Calculated properties

With r²SCAN+rVV10, we obtain for LiS8 (space group Cm, no. 8) (at 4.5 GPa) a DOS near EF (about ±0.2 eV) of 0.189 states/eV per atom.